## Cd1 S1 Sn1 (P3m1, #156), +1.2% biaxial strain in the (0001) plane
DFT-r2SCAN results
theoretical energy band gap: 0.00 eV

## Al2 Ga1 P3 (Cc, #9), +2% uniaxial strain along [100]
DFT-HSE06 results
theoretical direct band gap: 2.690 eV
harmonic mean of the directional hole effective masses: 0.311 mₑ
strain energy Es: 3.472 meV/atom
σ_uniaxial (tensile > 0): 2.767 GPa

## Cr6 Fe7 (R-3m, #166)
PET-OMat-S (machine-learned potential) results
elastic stiffness c44: 79.70 GPa
Poisson's ratio (Hill): 0.185
polycrystalline longitudinal sound velocity: 5.477 km/s
polycrystalline shear wave velocity: 3.404 km/s
θD from elastic constants: 498.1 K

## Rh7 Zn1 (Fm-3m, #225)
PET-OMat-S (machine-learned potential) results
volume: 14.0 Å3/atom

## Rb2 Sb1 Sc1 Se4 (P2/m, #10)
vdW-DF-cx results
formation enthalpy: -1.28 eV atom⁻¹

## Al1 C2 In1 Mo4 (P-6m2, #187)
MS2 results
average DOS within approximately ±0.2 eV of the Fermi level: 0.568 states/eV per atom

## Cu4 Lu1 (I4/m, #87), on the lattice of LuAg4
HSE03 results
average DOS within approximately ±0.2 eV of the Fermi level: 0.313 states/eV per atom

## Au1 Cu1 Ni1 Sn2 (P3m1, #156)
TM results
average DOS within approximately ±0.2 eV of the Fermi level: 0.297 states/eV per atom

## Al3 Ga2 Hg3 Pd1 (P-62m, #189), on the lattice of Mg3PdGa2Al3
r²SCAN-L results
average DOS within approximately ±0.2 eV of the Fermi level: 0.360 states/eV per atom

## O4 Ru1 Si1 (Cmmm, #65)
BEEF-vdW results
remark: without LO-TO splitting
maximum zone-center phonon frequency (no LO-TO splitting): 843 cm-1

## BaCdSeTe (R3m)
DFT-HSE06 results
theoretical direct band gap: 1.960 eV

## Se3 Ti1 (Cmcm, #63), -1.2% biaxial strain in the (010) plane
TASK results
remark: doubtful: the gap is so narrow that the bands may be crossed or inverted
theoretical direct band gap: 0.361 eV